DFT results

* 2H-LaBr2: r²SCAN+rVV10 (remark: doubtful) electronic DOS in a window of about ±0.4 eV centered on the Fermi energy 0.866 states/eV per atom